First-principles data

We ran r²SCAN on a freestanding [110]-oriented nanowire, 0.56 nm in diameter, of PtAl2 (Fm-3m, cubic) (6 atoms per repeat, as Al4Pt2) and found that its broken-bond fraction of the ideal bulk-truncated structure (bulk bonds ≤ 3.07 Å) is 46 % and its ratio of undercoordinated to total atoms Nuc/N_tot for the ideal bulk truncation is 100 %.
When a free-standing 0.47 nm diameter [100] nanowire of Ni2Si (Pnma) (8 atoms per repeat, as Ni5Si3) is calculated with r²SCAN, the broken-bond fraction of the ideal bulk-truncated structure (bulk bonds ≤ 2.78 Å) is 47 % and the ratio of undercoordinated to total atoms Nuc/N_tot for the ideal bulk truncation is 100 %.
We ran r²SCAN on a free-standing 1.22 nm diameter [0001] nanowire of Cu2Al3 (P-3m1) (40 atoms per repeat, as Al24Cu16) and found that its broken-bond fraction of the ideal bulk-truncated structure (bulk bonds ≤ 3 Å) is 20 % and its ratio of undercoordinated to total atoms Nuc/N_tot for the ideal bulk truncation is 60 %.